Simulation summary

formula, symmetry, case, method, remark, defect formation energy [eV]
ScAlN2, P4mm, "neutral Al vacancy (site 2 of 3), 48-atom cell, from the pure elements", HSE06 hybrid DFT, doubtful: it includes the strain energy of another functional's geometry, 8.98
Al7PAs6, "R3m, #160", "neutral Al on the As site (Al_As) (site 5 of 6), 42-site supercell, all Δμ = 0 relative to the elemental phases", SevenNet-l3i5 (machine-learned potential), -, 2.94
HgMnF6, "R-3, #148", "neutral Hg monovacancy (V_Hg), 32-site supercell, all Δμ = 0 relative to the elemental phases", DFT (PBEsol), -, 4.02
IrPt7, "Fm-3m, #225", "neutral Pt monovacancy (V_Pt) (next to 2 Ir and 10 Pt), Ir-rich limit, 32-atom supercell", DFT (PBEsol), -, 1.09